DFT results

Compound  Space group  Case  Theory  Electronic density of states near the Fermi level (within about 0.2 eV) [states/eV per atom]
BaLaTe2(11-20) slab  R-3m  film thickness 4.6 Å  rMS-RPBEl  0.811
BaPdSn3(100) slab  I4mm  film thickness 4.9 Å  BEEF-vdW  0.857
zirconium tritelluride (ZrTe3)  P21/m  ultrathin sheet, 3 monolayers  r²SCAN+D3(BJ)  0.265
Ta2S  P4/nmm  sheet, 2 layers  rVV10  0.639